Computed values

PBEsol predicts that the band of the O-H stretch of weakly hydrogen-bonded OH bonded to Si (the lower in wavenumber of 2 such; 4 modes per cell) at the reacting site before the step O-H* + MoOCl4 → O-MoOCl3* + HCl on OH-terminated α-cristobalite SiO₂(101) with 4.9 single Si-OH groups per nm² (1.6 nm² cell) (remark: such values missed their lab check in r2SCAN+rVV10) has a harmonic freq. (intensity-weighted avg.) of 3490 cm-1.
RPBE at r2SCAN's lattice predicts that the phosphorus–hydrogen complex (P_Te–Hᵢ) in cubic ZnTe (zinc telluride) (F-43m) (charge 0, C3v symmetry, local vibrational mode: the 2nd highest of 7 found about its light atoms, a bend or wag of H across its bond to P, 2-fold degenerate) (remark: the defect has a further local mode, which wasn't calculated) has a harmonic vibrational frequency (64-site supercell, single k-point) of 463 cm-1.
rev-vdW-DF2 gives the band of the antisymmetric N-H stretch of NH2 bonded to Si (one mode per cell) at the reacting site after the step N-H* + Hf(NMe2)4 → N-Hf(NMe2)3* + HNMe2 on (10-10) face of beta-Si₃N₄ carrying 4.5 NH₂ sites and 4.5 NH sites per nm² (1.3 nm² cell) (remark: such values missed their lab check in r2SCAN+rVV10; the product may have lower forms) an ω_harm of 3511 cm-1.
PBEsol gives the band of the antisymmetric Ti-N stretch of N bonded to Mo and five Ti (mixed with the N-Mo stretch of Mo bonded to Cl, N and two O; the higher in wavenumber of 2 such; one mode per cell) at the reacting site after the step MoO2Cl2 → MoO2Cl* + Cl* on bare (100) surface of TiN (1.2 nm² cell) (remark: such values missed their lab check in r2SCAN+rVV10; the product may have lower forms) an ω_harm of 634 cm-1.
rev-vdW-DF2 predicts that the band of the rock of CH3 bonded to Si (mixed with the rock of CH3 bonded to Mo and Si; the higher in wavenumber of 2 such; one mode per cell) at the reacting site after the step SiHMe3 → SiMe3* + H* on bare Mo(110) (1.1 nm² cell) (remark: such values missed their lab check in r2SCAN+rVV10; the product may have lower forms) has an ω_harm of 804 cm-1.
rev-vdW-DF2 gives the band of the antisymmetric C-H stretch of CH3 bonded to Si (2 modes per cell) at the reacting site after the step SiMe3(NMe2) → SiMe3* + NMe2* on bare W(110) surface (1.1 nm² cell) (remark: such values missed their lab check in r2SCAN+rVV10; the product may have lower forms) a harmonic freq. (intensity-weighted avg.) of 3000 cm-1.
PBEsol at r2SCAN's lattice predicts that the fluorine–hydrogen complex (F_O–Hᵢ) in zircon (ZrSiO₄) (charge 0, C1 symmetry, local vibrational mode: the 3rd highest of 4, in a phonon gap) (remark: its lab check passed, but had no case like this) has a harmonic vibrational wavenumber of 802 cm-1.
PBEsol gives the band of the antisymmetric C-H stretch of CH3 bonded to N (the highest in wavenumber of 3 such; 2 modes per cell) at the reacting site after the step SiMe2(NMe2)2 → SiMe2(NMe2)* + NMe2* on clean (-111) surface of HfO₂ in the monoclinic phase (1.3 nm² cell) (remark: such values missed their lab check in r2SCAN+rVV10; the product may have lower forms) a harmonic freq. (intensity-weighted avg.) of 3051 cm-1.